Calculated properties

* butanal adsorbed on amorphous SiO2 with 4.1 OH per nm², 0.69 intact molecules per nm²: HSE06-D3//r2SCAN+rVV10 (remark: the same calculation in r2SCAN+rVV10 missed its lab check; one small patch, and a learned potential made the glass; the surface is metastable, as it has a lower form; at best metastable, as a reacted form is lower in r2SCAN+rVV10) energy of adsorption, negative when adsorption is favorable -1.24 eV